{"compound": "orthorhombic Zn₆Sr₅", "space_group": "Cmmm, no. 65", "method": "r2SCAN meta-GGA", "shear modulus [GPa]": 11, "Young's modulus [GPa]": 29}
{"compound": "hexagonal SmCsO₂", "space_group": "P6₃/mmc, no. 194", "method": "r2SCAN meta-GGA", "shear modulus [GPa]": 40, "Young's modulus [GPa]": 102}
{"compound": "tetragonal Mo₅Ge₃", "space_group": "I4/mcm, no. 140", "method": "DFT (PBEsol)", "shear modulus [GPa]": 108, "Young's modulus [GPa]": 281}
{"compound": "PbCu2HgTe2S2", "space_group": "C2", "method": "r²SCAN+rVV10", "shear modulus [GPa]": 17, "Young's modulus [GPa]": 46}
{"compound": "rhombohedral Pt₂CsS₃", "space_group": "R3̄m, no. 166", "method": "r2SCAN meta-GGA", "shear modulus [GPa]": 16, "Young's modulus [GPa]": 43}
{"compound": "YHfSn", "space_group": "I4/mmm", "method": "r2SCAN meta-GGA", "shear modulus [GPa]": 45, "Young's modulus [GPa]": 114}
{"compound": "tetragonal LaPbO", "space_group": "P4/nmm, no. 129", "method": "r2SCAN meta-GGA", "shear modulus [GPa]": 26, "Young's modulus [GPa]": 68}
{"compound": "orthorhombic Ir₅MgSc₆", "space_group": "Immm, no. 71", "method": "r2SCAN meta-GGA", "shear modulus [GPa]": 69, "Young's modulus [GPa]": 181}